Calculated properties

crystal & case & theory & remark & average segregation energy per antisite atom relative to a substitutional site in bulk NiAl (negative if bound) [eV] \\
\hline
52.2°-misoriented bicrystal of CsCl-type NiAl with Al replaced by Ni at the asymmetric Σ75 (3 -4 0)/(2 -11 10) interface & lowest-energy configuration found, 3.25 antisites/nm² & PBEsol & not checked against measurements; may depend on the cell's size & -0.68 \\